Calculated properties

When In-Lu co-doped h-BN-like AlN (4.17% In, 4.17% Lu of cation sites), constrained to be planar (cell and ions relaxed to zero stress, single Al44In2Lu2N48 SQS cell) is calculated with r²SCAN (remark: not checked against measurements), the ΔE relative to wurtzite is 242.5 meV per formula unit.
We ran r²SCAN+rVV10 on cubic zinc-blende GaN with 8.33% of the cations substituted by Be and 8.33% by Ti (cell and ions relaxed to zero stress, single Ga40Be4Ti4N48 SQS cell) (remark: not checked against measurements) and found that its ΔE relative to wurtzite is 2.4 meV per formula unit.
We ran PBEsol on Ca-Si co-doped h-BN-like Al0.75Sc0.25N (4.17% Ca, 4.17% Si of cation sites), constrained to be planar (cell and ions relaxed to zero stress, single Al32Sc12Si2Ca2N48 SQS cell) (remark: not checked against measurements) and found that its ΔE relative to wurtzite is 93.6 meV per formula unit.
We ran PBEsol on sphalerite-type GaN with Cr occupying 8.33% of the cation sublattice (cell and ions relaxed to zero stress, single Ga44Cr4N48 SQS cell) (remark: not checked against measurements) and found that its ΔE relative to wurtzite is -8.1 meV per formula unit.
We ran LDA on layered hexagonal (held flat) ZnS with Mg on 16.7% of the cation sites (stress-free, one quasi-random Zn40Mg8S48 cell) (remark: not checked against measurements) and found that its ΔE relative to wurtzite is 303.0 meV per formula unit.
When zinc blende GaN with Sr on 8.33% of the cation sites and Si on 8.33% of the cation sites (stress-free, one quasi-random Ga40Sr4Si4N48 cell) is calculated with r²SCAN+rVV10 (remark: not checked against measurements), the ΔE relative to wurtzite is -4.3 meV per formula unit.
We ran HSE06 on r²SCAN+rVV10 geometries on ZnO:Ga with compensating cation vacancies, layered hexagonal with the layers fixed flat, cation-site fractions 4.17% Ga and 2.08% vacant (cell and ions relaxed to zero stress, single Zn45Ga2O48 SQS cell) (remark: not checked against measurements) and found that its ΔE relative to wurtzite is 116.2 meV per formula unit.
When layered hexagonal GaN doped with 16.7 cat% Sb, held flat (cell and ions relaxed to zero stress, single Ga40Sb8N48 SQS cell) is calculated with r²SCAN (remark: not checked against measurements), the ΔE relative to wurtzite is 373.0 meV per formula unit.